First-principles data

r2SCAN gives cubic copper nitride (at 300 kelvin) a median heat-carrier MFP of 8.4 nm, a median vg of heat-carrying phonons of 3.3 km/s and a median lifetime of the phonons responsible for heat conduction of 4.0 ps.
r2SCAN gives MgAl2Si2 (P-3m1) a room-temperature resistivity of 72 μΩ·cm.